Calculated properties

Formula & Symmetry & Method & Formation energy [eV atom⁻¹] \\
\hline
tetragonal YPdAg & I4mm, #107 & r²SCAN & -0.58 \\
monoclinic K$_{4}$Os$_{2}$O$_{9}$ & C2, #5 & r²SCAN & -1.53 \\